First-principles data

| Formula | Space group | System | Functional | Remark | Result | experiment |
|---|---|---|---|---|---|---|
| SnPdS | #198 | - | DFT-PBEsol | - | volume per atom 19.0 Å³ per atom | - |
| BeCuKSiSe₄ | #40 | - | r²SCAN+rVV10 | or more | largest principal effective mass of holes 50 m₀ | - |
| Nb₂NaKO₆ | #146 | - | r²SCAN+rVV10 | - | dn_avg/dP 9.05 10⁻³ per GPa; max. AOFM for longitudinal acoustic waves 25.63 10⁻¹⁵ s³/kg; maximum Brillouin figure of merit n⁷p²/(ρv) 1383.2 10⁻⁹ m² s/kg | - |
| CaBe2Ge2-type Pd₂SrSb₂ | - | - | DFT (r2SCAN) | - | ΔEf -0.83 eV per atom | - |
| PbAuSb | #186 | - | r²SCAN+rVV10 | - | volume per atom 26.9 Å³ per atom | - |
| YSeF | #59 | - | r²SCAN+D4 | - | ΔEf -3.08 eV per atom | - |
| YbPd2 | Fd-3m | - | DFT (r2SCAN) | - | crystallographic density Dx 11.55 g/cm3; E_hull (compound itself excluded from the hull) 0 meV/atom; cohesive energy 4.20 eV per atom; density of states at the Fermi level 1.54 per eV per atom | - |
| In₃MgBa | #119 | wavelength: 250, thickness: 10 | DFT-PBEsol | - | lowest principal plasma energy 2.86 eV; second-largest principal plasma energy ħω_p as a fraction of the largest 1; R at 250 nm 66 %; LSPR quality factor −ε′/ε″ (λ = 250 nm) 1.44; lightness index L* 81; a* (+ red, − green) 0.00 | - |
| Zn₂BaGe₂ | #139 | - | DFT-PBEsol | - | electron-phonon resistivity at room temperature along the direction of highest conductivity 35.38 micro-ohm cm; ratio of the largest to the smallest principal resistivity 1.49; resistivity due to phonon scattering at 77 K, calculated with Ziman's formula 8.17 micro-ohm cm; phonon-limited temperature coefficient of resistivity α (300 K) 0.346 % per K; Drude scattering time τ at room temperature 10.0 fs; PBEsol plasma energy 3.51 eV | - |
| HfCuNaSe₂S | #63 | - | DFT (r2SCAN) | - | ΔEf -1.27 eV per atom | - |
| Tm₂O₂Se | #164 | - | DFT (r2SCAN) | - | ΔEf -3.48 eV per atom | - |
| rock-salt ScC | #225 | - | DFT (r2SCAN) | - | crystallographic density Dx 3.69 g/cm3; E_hull (compound itself excluded from the hull) 345 meV/atom; cohesive energy 6.07 eV per atom; density of states at the Fermi level 0.68 per eV per atom | density 3.59 g/cm³ |